Computed values

Calculations on the calcium ruthenium oxide Ca₄RuO₆ [R3̄c] with DFT (r2SCAN) yield a B0 of 119 GPa. With hybrid DFT (HSE06), we obtain for the sodium cerium copper chloride Na₂CeCuCl₈ [P1̄] a calculated band-gap energy of 2.39 eV. Calculations on C15H9ClN4O [P-1] with r²SCAN+rVV10 shifted to the HSE06 gap yield a refractive index at 589 nm for light polarized at 25° to b of 1.51, an index of refraction at 589 nm along a principal axis tilted 24° from a of 2.09 and an index of refraction at 589 nm for light polarized 42° from the c-axis of 2.80. With hybrid DFT (HSE06), we obtain for Cd₃TeO₆ [R3̄] a calculated minimum vertical gap between the valence and conduction bands of 2.48 eV, a calculated energy gap including spin-orbit interaction of 2.44 eV and a calculated SOC-corrected minimum direct gap of 2.47 eV. Calculations on C₃₄H₂₂N₆O₁₄Zn₄ [P1̄] with r²SCAN+rVV10 yield an electron occupation of the 3d subshell per zinc atom of 10, an occupied Zn 3d band center relative to the valence band maximum of -4.21 eV, an electron occupation of the 2p subshell per carbon atom of 2.6, an occupied C 2p band center relative to the valence band maximum of -4.86 eV, an electron occupation of the 2p subshell per oxygen atom of 4.9 and an occupied O 2p band center relative to the valence band maximum of -3.09 eV. Calculations on TlHgNpBr6 [P312] with r²SCAN+rVV10 yield a dNN(Hg–Br) of 2.84 Å, a dNN(Np–Br) of 2.89 Å and a dNN(Tl–Br) of 3.18 Å. With DFT (r2SCAN), we obtain for the lanthanum platinum silicide La₃Pt₄Si₂ [C2/m] a dNN(Pt–Si) of 2.38 Å and a dNN(La–Pt) of 3.13 Å. Calculations on Ti₈GeSb₂ [C2/m] with DFT (r2SCAN) yield an elastic stiffness C46 of 12.8 GPa. With DFT (r2SCAN), we obtain for the Zr-Ta-Co compound ZrTaCo₂ [Amm2] an imaginary part of the interband dielectric function at 3 eV of 22 and an imaginary part of the interband dielectric function at 5 eV of 14. With r²SCAN+rVV10, we obtain for LiH₂Cl [Amm2] a shortest H–H bond length of 0.75 Å and a dNN(Li–Cl) of 2.28 Å. Calculations on KIn(C₂O₄)₂·4H₂O [I4₁/a] with r²SCAN+rVV10 yield a formation enthalpy of -1.30 eV atom⁻¹. Calculations on the Y-Pd-Pt compound YPd₈Pt₄ [I4/mmm] with DFT (r2SCAN) yield an imaginary part of the interband dielectric function at 0.5 eV of 125, an imaginary part of the interband dielectric function at 0.75 eV of 75, an imaginary part of the interband dielectric function at 1 eV of 53, an imaginary part of the interband dielectric function at 1.25 eV of 37, an imaginary part of the interband dielectric function at 1.5 eV of 26 and an imaginary part of the interband dielectric function at 2 eV of 19.